Calculated properties

At the TASK level, monoclinic BaNi2P3 (space group P21/c) shows a calculated bandgap energy of 0.00 eV.